Calculated properties

F atom transfer from adsorbed AlH2F to the Al-terminated Al3Ta(110) surface, leaving AlH2*
functional: RPBE//rev-vdW-DF2
remark: this method puts whole depositions too far uphill
energy change of the surface reaction, each species adsorbed on its own: 0.61 eV

O at the asymmetric 77° grain boundary (9 -5 -4 -3)/(-3 8 -5 -7) in hcp Ru, lowest arrangement found, 4.35 solute atoms per nm²
functional: PBEsol + Landauer transport
remark: the same calculation in r2SCAN missed its lab check on pure metals' clean boundaries
additional specific resistance due to the solute: 0.124 fΩ m²
specific resistance (resistance × area): 0.830 fΩ m²
mean electron reflection probability for incidence from the (9 -5 -4 -3) grain: 55.1 %
mean electron reflection probability for incidence from the (-3 8 -5 -7) grain: 58.5 %
area-normalised Landauer conductance, G/A: 0.6844 ×10¹⁵ S/m²

O at the CSL interface of Ir(111) with two graphene layers, most stable site, one solute atom per 0.83 nm², matched at 13:16 surface cells, rotated by 13.9°, graphene strained by -0.5% and -0.5%
functional: r2SCAN+rVV10
remark: an idealized interface, with no sites tried inside the graphene
shortest O–Ir interatomic distance involving the solute: 2.01 Å
shortest O–C interatomic distance involving the solute: 2.46 Å
QTAIM charge of the O solute: -0.86 e
Voronoi volume of the O solute: 13.7 Å^3

amorphous HfO2 on amorphous InGaZn4O7, Zn atom (bonded to 4 O at 1.95 to 2.06 Å; 3.2 Å from the defect's centre; 1.8 Å into the amorphous InGaZn4O7 from the interface) at an O vacancy with added 2 H (charge +4; 1.2 Å into the amorphous InGaZn4O7 from the interface) in a stack
functional: r2SCAN ΔSCF on HSE06 geometries
remark: atoms' shifts narrowly missed their lab check; one small model of the interface; includes a wider rearrangement of the stack; the passivant doesn't stay bonded at the defect
core-level shift (CLS) of Zn 2p from its mean binding energy inside the pristine (defect-free) amorphous InGaZn4O7: 0.40 eV